Simulation summary

* cubic LaS(100)/tetragonal MoO<sub>2</sub>(100) stack: r2SCAN+rVV10 interfacial work of separation 1.93 J/m^2, shortest interatomic distance across the interface 2.17 angstrom, contact potential -4.14 eV